Calculated properties

crystal & case & theory & remark & result \\
\hline
Ru(0001) under a methylated silica monolayer that faces it with 4 methyl groups per Si8O12 cell & low-k dielectric model & RPBE+D4 & not checked against measurements; an idealized interface & work of adhesion 0.204 J/m² \\
N-terminated rock-salt TaN(111) / hcp Ru(0001) junction & from bottom to top, interface supercell of 3:4 surface cells, strain no more than 0.2%, close-packed rows 30° off those of the crystal before & r2SCAN + Landauer transport & this method missed its lab check on sharp joins of pure metals; an idealized interface & specific resistance 2.25 fΩ m²; mean electron reflection probability (incident from the lower TaN) 79.1 %; mean electron reflection probability (incident from the upper Ru) 78.9 %; Landauer conductance per area 0.3515 ×10¹⁵ S/m² \\
e + CrOBr2 → Br + CrOBr+ + 2e (dissociative ionization, gas phase) & - & r2SCAN-D4//ωB97X-D3(BJ) & not checked against measurements; a ground state's spin is unsure & thermochemical threshold energy at 0 K 12.27 eV \\
tetragonal PbTiO3(001) thin film (space group P4mm) with silver (001) top and bottom electrodes shorted together & 17 cation planes thick, ending in TiO2, fcc Ag strained to fit the film, abrupt single-domain model, planes counted from the interface that the polarization points away from & r2SCAN+rVV10 & not checked against measurements; the electrode is strained by up to 5.0% & mean cation Bader charge in cation plane 13 2.30 e; mean cation Bader charge in cation plane 14 1.42 e; mean cation Bader charge in cation plane 15 2.27 e; mean cation Bader charge in cation plane 16 1.42 e; mean cation Bader charge in cation plane 17 2.16 e \\
gas-phase dissociative ionization e⁻ + tmeda → CH3NCH2CH2N(CH3)2⁺ (rearranged) + CH3 + 2 e⁻ & parent molecule: tetramethylethylenediamine & r2SCAN-D4//ωB97X-D3(BJ) & - & thermochemical threshold energy at 0 K 7.87 eV \\
In segregated at the Σ5 (210)[001] symmetric tilt grain boundary in fcc Cu & 0.86 nm² per solute atom & r2SCAN meta-GGA & only its sign was checked against measurements & Rice-Wang change in the work of separation per solute atom (negative if embrittling) (solute at its most stable site on either fracture surface) -0.50 eV; change in the work of separation per area (solute at its most stable site on either fracture surface) -0.09 J/m² \\
single gas-phase pair of neutral Na and Ti atoms & lowest state found, E(AB) − E(A) − E(B) & scalar-relativistic r2SCAN & not checked against measurements & interaction energy (0.125 Å apart) 11898.8 eV; interaction energy (0.15 Å apart) 8655.1 eV; interaction energy (0.2 Å apart) 4963.2 eV; interaction energy (0.25 Å apart) 3102.5 eV; interaction energy (0.3 Å apart) 2089.5 eV; interaction energy (0.35 Å apart) 1489.4 eV \\
the gas-phase dissociative ionization e⁻ + SiMe(OSiH3) → SiMe⁺ + SiH3O + 2 e⁻ & - & PBE0-D3(BJ)//ωB97X-D3(BJ) & not checked against measurements & thermochemical threshold energy at 0 K 12.26 eV \\